Computed values

With SevenNet-0 (machine-learned potential), we obtain for V$_{3}$TaN (space group Pm$\bar{3}$m, #221) a G$_{H}$ of 17.46 GPa, a modulus of elasticity (Hill average) of 51.43 GPa, a C$_{11}$ of 414.3 GPa, a C$_{12}$ of 265.4 GPa, a C$_{44}$ of 2.30 GPa and a Poisson's ratio (Hill) of 0.473. Calculations on ordered Ag$_{2}$ZnSiSe$_{2.5}$S$_{1.5}$ (space group P1, #1) with PBEsol yield a G$_{H}$ of 19.58 GPa, a modulus of elasticity (Hill average) of 53.22 GPa, a frequency of the highest optical mode at Γ in the computed cell of 484.0 1/cm, a ΔH$_{mix}$ relative to Ag$_{2}$ZnSiS$_{4}$ (Pc) and Ag$_{2}$ZnSiSe$_{4}$ (Pc) of -1.427 meV atom⁻¹, a Poisson's ratio (Hill) of 0.359 and a longitudinal sound velocity v$_{l}$ (polycrystalline) of 4.140 km/s. With PET-OMAD-S (machine-learned potential), we obtain for Nb3TiCN3 (space group P4mm) a G$_{H}$ of 140.3 GPa, a modulus of elasticity (Hill average) of 360.4 GPa, a C$_{11}$ of 455.8 GPa, a C$_{12}$ of 243.1 GPa, a C$_{13}$ of 153.7 GPa and a C$_{33}$ of 491.7 GPa. With GFN1-xTB (tight binding), we obtain for ordered PbSe$_{0.8}$Te$_{0.2}$ (space group C2/m, #12) a G$_{H}$ of 48.73 GPa, a modulus of elasticity (Hill average) of 125.0 GPa, a Poisson's ratio (Hill) of 0.282, a longitudinal sound velocity v$_{l}$ (polycrystalline) of 4.181 km/s, a transverse sound velocity v$_{t}$ of the polycrystalline aggregate of 2.302 km/s and a Debye temperature (elastic) of 255.5 K. With PET-MAD-S 1.6 (machine-learned potential), we obtain for ordered Mg$_{0.4}$Cd$_{0.4}$Zn$_{0.2}$Te (space group I$\bar{4}$m2, #119) a G$_{H}$ of 14.45 GPa, a modulus of elasticity (Hill average) of 38.51 GPa, a C$_{11}$ of 61.44 GPa, a C$_{12}$ of 19.59 GPa, a C$_{13}$ of 32.48 GPa and a C$_{33}$ of 52.20 GPa. Calculations on In3AlP3Sb (space group Cm) with SevenNet-l3i5 (machine-learned potential) yield a G$_{H}$ of 27.60 GPa, a modulus of elasticity (Hill average) of 71.05 GPa, a Poisson's ratio (Hill) of 0.287, a theoretical Vickers hardness (H$_{v}$, empirical model) of 4.167 GPa, a longitudinal sound velocity v$_{l}$ (polycrystalline) of 4.542 km/s and a transverse sound velocity v$_{t}$ of the polycrystalline aggregate of 2.481 km/s. Calculations on rhombohedral Ca2CdWO6 (calcium cadmium tungsten oxide) (space group R3) with CHGNet 0.3.0+D3(BJ) (machine-learned potential) yield a G$_{H}$ of 31.49 GPa, a modulus of elasticity (Hill average) of 85.24 GPa, a C$_{11}$ of 171.8 GPa, a C$_{12}$ of 106.4 GPa, a C$_{13}$ of 67.34 GPa and a C$_{33}$ of 102.0 GPa. With PET-OMat-S (machine-learned potential), we obtain for B2Al4AsSb5 (space group P3m1) a G$_{H}$ of 33.27 GPa, a modulus of elasticity (Hill average) of 84.06 GPa, a C$_{11}$ of 100.3 GPa, a C$_{12}$ of 33.07 GPa, a C$_{13}$ of 34.43 GPa and a C$_{33}$ of 132.3 GPa. With PET-OMAD-S+D3(BJ) (machine-learned potential), we obtain for GeHfO3 (space group R3m) a G$_{H}$ of 47.26 GPa, a modulus of elasticity (Hill average) of 126.0 GPa, a frequency of the highest optical mode at Γ in the computed cell of 825.0 1/cm, a Poisson's ratio (Hill) of 0.334, a longitudinal sound velocity v$_{l}$ (polycrystalline) of 5.089 km/s and a transverse sound velocity v$_{t}$ of the polycrystalline aggregate of 2.543 km/s. With LDA, we obtain for CdHfN$_{2}$ (space group R$\bar{3}$m, #166) a G$_{H}$ of 77.93 GPa, a modulus of elasticity (Hill average) of 208.3 GPa, a C$_{11}$ of 430.7 GPa, a C$_{12}$ of 129.1 GPa and a C$_{13}$ of 123.3 GPa. Calculations on BaPbPtO$_{3}$ (space group C2/m, #12) with MACE-MPA-0 (machine-learned potential) yield a G$_{H}$ of 30.12 GPa, a modulus of elasticity (Hill average) of 78.93 GPa, a frequency of the highest optical mode at Γ in the computed cell of 489.3 1/cm, a Poisson's ratio (Hill) of 0.310, a longitudinal sound velocity v$_{l}$ (polycrystalline) of 3.443 km/s and a transverse sound velocity v$_{t}$ of the polycrystalline aggregate of 1.805 km/s. Calculations on Pd$_{3}$Ir$_{3}$GeSi$_{2}$ (space group P$\bar{6}$, #174) with SevenNet-0 (machine-learned potential) yield a G$_{H}$ of 38.68 GPa, a modulus of elasticity (Hill average) of 109.0 GPa, a C$_{11}$ of 266.7 GPa, a C$_{12}$ of 183.8 GPa, a C$_{13}$ of 175.4 GPa and a C$_{33}$ of 213.8 GPa. With PBEsol, we obtain for Hg6STe5 (space group C222) a G$_{H}$ of 13.82 GPa, a modulus of elasticity (Hill average) of 37.53 GPa, a Poisson's ratio (Hill) of 0.358, a longitudinal sound velocity v$_{l}$ (polycrystalline) of 2.812 km/s, a transverse sound velocity v$_{t}$ of the polycrystalline aggregate of 1.322 km/s and a Debye temperature (elastic) of 138.4 K. Calculations on Zn4N2BrI (space group R-3m) with PET-MAD-S 1.6 (machine-learned potential) yield a G$_{H}$ of 24.31 GPa, a modulus of elasticity (Hill average) of 67.22 GPa, a C$_{11}$ of 185.4 GPa, a C$_{12}$ of 92.99 GPa, a C$_{13}$ of 45.49 GPa and a C$_{33}$ of 142.4 GPa. With SevenNet-l3i5 (machine-learned potential), we obtain for ScZr2Al (space group P4/mmm) a G$_{H}$ of 28.13 GPa, a modulus of elasticity (Hill average) of 76.10 GPa, a C$_{11}$ of 116.6 GPa, a C$_{12}$ of 77.75 GPa, a C$_{13}$ of 69.03 GPa and a C$_{33}$ of 110.3 GPa. With MACE-MPA-0 (machine-learned potential), we obtain for ordered Mo$_{1.5}$W$_{0.5}$IrCu (space group C222, #21) a G$_{H}$ of 97.99 GPa, a modulus of elasticity (Hill average) of 263.5 GPa, a frequency of the highest optical mode at Γ in the computed cell of 228.9 1/cm, a ΔH$_{mix}$ relative to W$_{2}$IrCu (I4/mmm) and Mo$_{2}$IrCu (I4/mmm) of 1.271 meV atom⁻¹, a Poisson's ratio (Hill) of 0.345 and a longitudinal sound velocity v$_{l}$ (polycrystalline) of 5.410 km/s. Calculations on Li$_{2}$TeF$_{6}$ (space group P$\bar{3}$1m, #162) with SevenNet-l3i5+D3(BJ) (machine-learned potential) yield a G$_{H}$ of 27.70 GPa, a modulus of elasticity (Hill average) of 71.06 GPa, a C$_{11}$ of 82.74 GPa, a C$_{12}$ of 33.34 GPa, a C$_{13}$ of 42.66 GPa and a C$_{33}$ of 89.64 GPa. With PET-OMat-S (machine-learned potential), we obtain for K$_{2}$AcSbTe$_{4}$ (space group P2/m, #10) a G$_{H}$ of 13.97 GPa, a modulus of elasticity (Hill average) of 34.96 GPa, a Poisson's ratio (Hill) of 0.252, a longitudinal sound velocity v$_{l}$ (polycrystalline) of 2.927 km/s, a transverse sound velocity v$_{t}$ of the polycrystalline aggregate of 1.687 km/s and a Debye temperature (elastic) of 163.5 K. With PET-OMat-S (machine-learned potential), we obtain for TiCrNiAl (space group F-43m) a G$_{H}$ of 60.36 GPa, a modulus of elasticity (Hill average) of 158.7 GPa, a C$_{11}$ of 193.4 GPa, a C$_{12}$ of 117.3 GPa, a C$_{44}$ of 82.21 GPa and a Poisson's ratio (Hill) of 0.315. Calculations on Ga$_{4}$PN$_{3}$ (space group Cm, #8) with PBEsol yield a G$_{H}$ of 77.97 GPa, a modulus of elasticity (Hill average) of 197.7 GPa, a frequency of the highest optical mode at Γ in the computed cell of 584.1 1/cm, a ΔH$_{mix}$ relative to GaN (P63mc) and GaP (P63mc) of 215.0 meV atom⁻¹, a Poisson's ratio (Hill) of 0.268 and a theoretical Vickers hardness (H$_{v}$, empirical model) of 11.77 GPa. Calculations on NbFe$_{4}$Au (space group F$\bar{4}$3m, #216) with MACE-MPA-0 (machine-learned potential) yield a G$_{H}$ of 86.07 GPa, a modulus of elasticity (Hill average) of 222.5 GPa, a C$_{11}$ of 274.9 GPa, a C$_{12}$ of 130.8 GPa, a C$_{44}$ of 96.93 GPa and a Poisson's ratio (Hill) of 0.293. Calculations on Hf3TiRh4Sb4 (space group P-43m) with PET-OMat-S (machine-learned potential) yield a G$_{H}$ of 59.14 GPa, a modulus of elasticity (Hill average) of 154.5 GPa, a C$_{11}$ of 208.2 GPa, a C$_{12}$ of 94.92 GPa, a C$_{44}$ of 60.89 GPa and a Poisson's ratio (Hill) of 0.306. Calculations on ZrPd$_{2}$Ga (space group P6$_{3}$/mmc, #194) with MACE-MPA-0 (machine-learned potential) yield a G$_{H}$ of 52.80 GPa, a modulus of elasticity (Hill average) of 141.0 GPa, a C$_{11}$ of 219.0 GPa, a C$_{12}$ of 122.1 GPa, a C$_{13}$ of 86.57 GPa and a C$_{33}$ of 256.8 GPa. Calculations on Hg4S3Te (space group Pmn21) with Stillinger-Weber (force field) yield a G$_{H}$ of 21.06 GPa, a modulus of elasticity (Hill average) of 56.63 GPa, a frequency of the highest optical mode at Γ in the computed cell of 345.6 1/cm, a Poisson's ratio (Hill) of 0.345, a longitudinal sound velocity v$_{l}$ (polycrystalline) of 3.357 km/s and a transverse sound velocity v$_{t}$ of the polycrystalline aggregate of 1.635 km/s. With SevenNet-l3i5+D3(BJ) (machine-learned potential), we obtain for GeAlSbSe (space group P3m1, #156) a G$_{H}$ of 10.51 GPa, a modulus of elasticity (Hill average) of 25.91 GPa, a C$_{11}$ of 60.47 GPa, a C$_{12}$ of 27.11 GPa, a C$_{13}$ of 5.64 GPa and a C$_{33}$ of 9.66 GPa. Calculations on Pb7S5SeTe (space group R3m) with r2SCAN yield a G$_{H}$ of 30.53 GPa, a modulus of elasticity (Hill average) of 77.10 GPa, a C$_{11}$ of 92.89 GPa, a C$_{12}$ of 29.31 GPa and a C$_{13}$ of 41.20 GPa. With PET-OMat-S (machine-learned potential), we obtain for Zr$_{4}$TiGa (space group P4/mmm, #123) a G$_{H}$ of 25.73 GPa, a modulus of elasticity (Hill average) of 70.57 GPa, a C$_{11}$ of 118.9 GPa, a C$_{12}$ of 65.97 GPa, a C$_{13}$ of 86.26 GPa and a C$_{33}$ of 111.2 GPa. Calculations on ordered W$_{0.75}$Mo$_{0.25}$C (space group Cmm2, #35) with PET-MAD-S 1.6 (machine-learned potential) yield a G$_{H}$ of 216.9 GPa, a modulus of elasticity (Hill average) of 528.2 GPa, a Poisson's ratio (Hill) of 0.218, a longitudinal sound velocity v$_{l}$ (polycrystalline) of 6.610 km/s, a transverse sound velocity v$_{t}$ of the polycrystalline aggregate of 3.971 km/s and a Debye temperature (elastic) of 597.3 K. With PET-OMat-S (machine-learned potential), we obtain for ZrTi$_{2}$W (space group P4/mmm, #123) a G$_{H}$ of 28.75 GPa, a modulus of elasticity (Hill average) of 79.31 GPa, a C$_{11}$ of 170.3 GPa, a C$_{12}$ of 89.60 GPa, a C$_{13}$ of 86.49 GPa and a C$_{33}$ of 129.2 GPa. With MACE-MPA-0 (machine-learned potential), we obtain for Zr$_{4}$NiRu (space group I422, #97) a G$_{H}$ of 31.11 GPa, a modulus of elasticity (Hill average) of 86.08 GPa, a C$_{11}$ of 171.8 GPa, a C$_{12}$ of 122.7 GPa, a C$_{13}$ of 90.32 GPa and a C$_{33}$ of 163.7 GPa. With r2SCAN, we obtain for HfZrN2O (space group I4mm) a G$_{H}$ of 43.03 GPa, a modulus of elasticity (Hill average) of 118.8 GPa, a C$_{11}$ of 203.6 GPa, a C$_{12}$ of 141.6 GPa and a C$_{13}$ of 131.6 GPa. With MACE-MPA-0 (machine-learned potential), we obtain for Mg$_{3}$Cu$_{4}$S$_{5}$Se$_{2}$ (space group R3m, #160) a G$_{H}$ of 13.10 GPa, a modulus of elasticity (Hill average) of 36.44 GPa, a C$_{11}$ of 79.03 GPa, a C$_{12}$ of 45.89 GPa, a C$_{13}$ of 39.31 GPa and a C$_{33}$ of 95.88 GPa.